Q: What does r²SCAN+rVV10 give for a Si dangling bond (backed by two Si and one Ge, a centre of the Pb family) near the interface of SiO2/Si0.75Ge0.25(001) strained to Si (0.9 Å into the Si0.75Ge0.25 from interface 1, total charge 0, reaction: Si-H + NH3 → Si-NH2 + H2) (remark: one path at one site in one model; not checked against measurements)?
A: The relative energy of the initial configuration (zero: neutral passivated defect alone + gaseous NH3) is -0.31 eV, the ΔE_TS relative to a lone neutral passivated DB and NH3 gas is 1.11 eV and the final-state energy relative to the isolated neutral passivated site and gas-phase NH3 is -0.16 eV.